Calculated properties

Formula, Symmetry, Functional, B_0 [GPa]
ORb2SSeZn2, "Cm, No. 8", DFT-PBEsol, 32
AgBiIn2S2, "I-4m2, No. 119", MACE-MPA-0 (machine-learned potential), 46
Mg2Se4TeZn3, "R3m, No. 160", DFT-PBEsol, 53
BeCdSe4Zn2, "Cm, No. 8", DFT-PBEsol, 63
FePt2Sb, "I4/mmm, No. 139", DFT-PBEsol, 180
CoFeGe2Sc, "I-4m2, No. 119", DFT-PBEsol, 151
Ba2CuAgC, P4/mmm, MACE-MPA-0 (machine-learned potential), 34
Bi2O6Se, "Ccce, No. 68", DFT-PBEsol, 114